When N on O's site near the interface of amorphous SiO2 on amorphous InGaZnO4 (2.5 Å into the amorphous InGaZnO4 from interface 1, at a site bonded to 1 Ga + 1 In + 1 Zn) is calculated with HISS (remark: one site in one model; shallow levels aren't counted; includes a wider rearrangement of the stack; a more oxidized form may be more stable; its depth differs with its charge), the lowest-formation-energy charge state with the Fermi level at the valence band edge of amorphous InGaZnO4 is 5 e and the stable defect charge for the Fermi level at the bottom of the conduction band of amorphous InGaZnO4 is -1 e.